DFT results

DSH predicts that Rb3Nb2S11 [C2/c] has a computed band-gap energy of 3.16 eV. TASK predicts that Sn3GeS4Se4 [P2/m] has a computed band-gap energy of 1.24 eV. GW (G0W0 from r²SCAN) gives RbLi2InF6 [R-3] a computed band-gap energy of 9.70 eV. DD-r²SCANH predicts that CaInI3 [R3m] has a computed band-gap energy of 5.13 eV.